First-principles data

* Pb2SSe in P4/mmm, (110) surface plane, 12.2 Å film: MACE-MPA-0 (machine-learned potential) surface formation energy 0.13 J m⁻²
* RuCoAl in Cmcm, (001) surface, 10.6 Å film: PET-OMat-S (machine-learned potential) surface formation energy 1.75 J m⁻²
* PdNiSi2 in P21, (100) surface, 9.0 Å film: MACE-MPA-0 (machine-learned potential) surface formation energy 1.05 J m⁻²
* Ta2WCN2 in Amm2, (010) surface, 13.2 Å film: DFT (PBEsol) surface formation energy 3.57 J m⁻²
* wurtzite InSb in P63mc, (11-20) surface, 4.7 Å film: DFT (PBE) surface formation energy 0.28 J m⁻²
* Mg4SSe3 in P-6m2, (11-20) surface, 4.5 Å film: DFT (PBEsol) surface formation energy 0.44 J m⁻²
* ramsdellite MnO2, (100) surface plane, 4.5 Å film: MACE-MPA-0 (machine-learned potential) (remark: not the ground state) surface formation energy 0.90 J m⁻²
* InBAsBi in R3m, (11-20) surface plane, 8.3 Å film: PET-OMat-S (machine-learned potential) surface formation energy 0.37 J m⁻²